Calculated properties

r2SCAN-D4 on a saddle from the learned potential OrbMol-v2 gives the gas-phase oxygen transfer Rh(hfac)(CO)2 + N2O → RhO(hfac)(CO)2 + N2 (hfac: hexafluoroacetylacetonate) (remark: not checked against measurements; DFT didn't confirm this saddle; a far lower saddle may exist) an electronic energy change from the separated reactants to the transition structure on the singlet potential energy surface of 181.7 kJ/mol.